substitutional W at the Ni site of the Σ5 (210)[001] symmetric tilt grain boundary in CsCl-type NiAl, 1 solute atom per 0.73 nm²; DFT-PBEsol (remark: not checked against measurements); lowest segregation energy, referenced to a substitutional site in bulk NiAl (negative values favour segregation): -0.29 eV